First-principles data

| formula | space group | case | method | remark | result |
|---|---|---|---|---|---|
| a single P adatom on Os(0001) | - | - | transition-state theory on PBEsol with r²SCAN+rVV10's prefactor | the same calculation in r2SCAN+rVV10 missed its lab check on barriers | rate per path of hopping in the easiest direction (25 °C) 11000 s⁻¹; rate per path of hopping in the easiest direction (100 °C) 640000 s⁻¹; rate per path of hopping in the easiest direction (250 °C) 6.4e+07 s⁻¹; rate per path of hopping in the easiest direction (400 °C) 8.3e+08 s⁻¹ |
| the aqueous oxidation of the Si-Si bond of Si(BH3⁻)(SiH3)(OH)-SiH3 (a cluster model of silicon with boron) by H2O2 | - | 3 further explicit waters, etchant at 1 mol/L, an alternative to the lowest path found, multistep oxidation | ωB97M-V/C-PCM//B3LYP-D4 | this method missed its lab check | Gibbs energy barrier at 25 °C (largest rise from the reactants or any minimum reached first) 130.0 kJ/mol |
| hexagonal La₂O₃ | - | N replacing O adjacent to a La vacancy, charge -3, spin 1/2, on the O site with 6 La at a mean 2.73 Å, about C1 symmetry, nucleus: O with 3 La at 2.28 to 2.31 Å, 3.44 Å from the atom with the most spin, mean of 2 alike | r²SCAN on HSE06 geometries | in a test radical the isotropic part was over 25% off the all-electron value | isotropic ¹⁷O hyperfine coupling a -2.80 MHz; axial ¹⁷O hyperfine coupling b (A∥ = a + 2b) -1.81 MHz |
| inward transport of phosphorus atoms at the (110)-oriented molybdenum surface | - | from the most stable adsorbed state of P to its most stable absorbed state at depth ≤ 2.15 Å, at 1.8 atoms/nm² | rev-vdW-DF2 | not checked against measurements; the saddle leads to a state with a displaced host atom | overall barrier (without zero-point energy) 6.48 eV; zero-point correction to the barrier 0.01 eV; rate prefactor (300 °C) 1.9e+12 s⁻¹ |
| RuTi | Pm-3m, no. 221 | Sn replacing Ru, rich limits from the elemental reference phases or the onset of spontaneous vacancy formation, neglecting secondary compound phases | RPBE on r²SCAN geometries | not checked against measurements | solution energy (Ru-rich, Sn from bulk Sn) 1.98 eV; solution energy (Ti-rich, Sn from bulk Sn) 0.50 eV |
| Cl-covered RuAl(110) at a coverage of 12.0 Cl atoms/nm², starting from the clean surface | - | 1.00 nm² surface cell | r²SCAN+rVV10 | a rebuilt layer, which a real surface needn't reach; r2SCAN+rVV10's magnetism here may be an artefact | mean Bader charge before the modification (lifted surface Al bonded to 3 Cl of the added atoms) 1.72 e; mean Bader charge after the modification (lifted surface Al bonded to 3 Cl of the added atoms) 2.23 e; mean length of the intact back bonds to Ru before the modification (lifted surface Al bonded to 3 Cl of the added atoms) 2.578 Å; mean length of the intact back bonds to Ru after the modification (lifted surface Al bonded to 3 Cl of the added atoms) 2.671 Å |
| wurtzite GaN | - | Mn replacing Ga adjacent to an interstitial F atom, lowest-energy configuration for each charge state | DD-r²SCAN | not checked against measurements | transition level above valence band (+1/0) 0.67 eV; pressure coefficient of the transition level's height above the valence band (+1/0) 3 meV/GPa; pressure coefficient of the transition level's depth below the conduction band (+1/0) 35 meV/GPa |
| 2H-MoSe2 | P63/mmc | Ni on Mo's site, in the growth that favours it most, with chemical potentials relative to the elements of -0.5 eV for Ni and -1.7 eV for Mo | r²SCAN+rVV10 with HSE06 band edges | not checked against measurements | formation energy with Fermi level at valence band top (charge +1) 2.49 eV; formation energy with Fermi level at valence band top (charge 0) 2.67 eV; formation energy with Fermi level at valence band top (charge -1) 3.29 eV; formation energy with Fermi level at valence band top (charge -2) 4.46 eV; formation energy with Fermi level in mid gap 2.60 eV |